- orthorhombic InGaSSe (100) (space group Pmn21), 5.8 Å film: PBEsol electron affinity (EA) 4.81 eV
- monoclinic Mg2SnGeN4 (space group Pc): TASK calculated bandgap 3.15 eV
- ZrAuGa, (11-20) film, about 9 Å thick, with Cu for the outermost Au: HSE06 calculated bandgap 0.00 eV
- rhombohedral Ba2Pt6GeAs (space group R-3m), lead-for-arsenic substitution, 1 in 4: r2SCAN-L (remark: doubtful: it includes the strain energy of another functional's geometry) substitutional energy 1.98 eV
- orthorhombic Ca2MgO3 (010) (space group Immm), 11.6 Å film: MS-PBEl electron affinity (EA) 0.93 eV
- Ti2V2Ir (space group I4/mmm), (110) surface, 8.6 Å film: PBEsol specific surface energy 2.47 J m-2
- orthorhombic MgZnSn (space group Cmc21): r2SCAN (remark: doubtful) DOS within ~0.4 eV of EF 0.211 states/eV per atom
- tetragonal CrCo2Ga (space group P4/mmm), neutral chromium vacancy, 32-atom cell, from the pure elements: PBEsol defect formation enthalpy ΔHf 2.69 eV
- Ca2HfZrSb4 (space group P2/m), neutral Sb-on-Hf antisite, 32-atom cell: BLYP DOS within ~0.4 eV of EF 0.250 states/eV per atom
- hexagonal Ni6HfGe4 (space group P-6m2), copper-for-nickel substitution (11-fold site), 1 in 18: HSE06 DOS within ~0.4 eV of EF 0.343 states/eV per atom
- cubic VZn7 (space group Fm-3m), molybdenum-for-vanadium substitution, 1 in 4: r2SCAN+rVV10 (remark: doubtful) DOS within ~0.4 eV of EF 0.309 states/eV per atom
- tetragonal Sr2MgAg4Ga3 (space group P-4m2), neutral gallium vacancy (4-fold site), 30-atom cell, from the pure elements: PBEsol defect formation enthalpy ΔHf 1.47 eV
- monoclinic MoSi2O6 (space group C2/c): PBEsol formation energy -2.44 eV per atom
- SnSSe (space group P2/m), sheet, 1 layer: HSEsol calculated direct gap Eg,dir 1.768 eV
- rhombohedral diarsenic tritelluride, 2D sheet, 3 layers: rVV10 electron affinity (EA) 4.63 eV
- rhombohedral Zn4Si3GeO12 (space group R3): SCAN+rVV10 (remark: doubtful: it includes the strain energy of another functional's geometry) ΔH_mix relative to ZnGeO3 (R3c) and ZnSiO3 (R3c) 6.558 meV atom⁻¹
- pyrochlore gadolinium titanate, lanthanum-for-gadolinium substitution, 1 in 8: r2SCAN substitutional energy 0.08 eV
- monoclinic BaH2Sn2O4 (space group P21/m), lanthanum-for-barium substitution, 1 in 4: HSE06 (remark: doubtful: the moment doesn't fit the electron count, so bands are partly filled on this k-mesh) calculated widest DOS gap near the Fermi level EF 2.062 eV, calculated energy separation between the highest filled and lowest empty states 0.000 eV, net spin magnetisation per cell 0.750 μ_B, highest spin moment of any atom 0.052 μ_B
- Y2ScAlO6 (space group R-3), (11-20) surface, 5.5 Å film: r2SCAN average distance from each atom to its closest neighbor 1.944 Å, distance between the top and bottom atomic planes of the slab 4.526 Å, minimum distance between any two atoms 1.821 Å
- trigonal RhCo3Ni2 (11-20) (space group P3m1), 3.8 Å film: vdW-DF-C09 work function 4.29 eV
- tetragonal PbTe3 (100) (space group P4/nmm), 13.4 Å film: rev-vdW-DF2 work function 4.61 eV
- Rh2Zn4GeSi (space group P-6m2): PBEsol (remark: without LO-TO splitting) ω_max(Γ) 366 cm-1
- rhombohedral CaYPTe (space group R3m): LDA cell volume per atom 25.6 A^3/atom
- trigonal AcCuTeO6 (space group P312): r2SCAN CBM effective mass 1.50 m_e
- monoclinic InAlGa3Sb5 (space group Cm): r2SCAN+D4 CBM effective mass 0.03 m_e
- L21 MnRu2Ga (110), 8.4 Å film: PBEsol (remark: not the ground state) magnetization M 0.59 Bohr magnetons per atom
- tetragonal Zn5SeTe4 (space group I-4): HSE06 calculated bandgap 2.20 eV
- V9W (space group P21/m), (010) surface, 8.4 Å film: HSE06 calculated bandgap 0.00 eV
- rhombohedral SrRu2IrGa4 (space group R-3m), nickel-for-iridium substitution, 1 in 4: HSE06 substitutional energy 0.13 eV
- Mg2CuInS4 (space group I-42m): PBEsol frequency of the lowest Γ-point optical mode (negative values denote imaginary frequencies) 80.54 cm-1
- cubic RuCo2Al (space group Fm-3m): r2SCAN elastic stiffness c12 167.8 GPa, elastic stiffness c44 148.2 GPa, highest spin moment of any atom 1.723 μ_B, ν (Hill average) 0.288, longitudinal acoustic velocity (polycrystalline average) 6.446 km/s, transverse sound velocity vt of the polycrystalline aggregate 3.518 km/s
- CsBaIrH6 (space group F-43m), Ni substituting for Ir, 1 in 8: HSE06+SOC calculated widest DOS gap near the Fermi level EF 2.356 eV, net spin magnetisation per cell 0.996 μ_B, highest spin moment of any atom 0.420 μ_B, maximum on-site orbital magnetic moment (absolute value) 0.009 μ_B